compound & method & shortest interatomic distance across the interface [Å] & interfacial dipole shift [eV] \\
\hline
Mo2C(010) deposited on cubic ZnS(110) & r2SCAN+rVV10 & 1.98 & -0.169 \\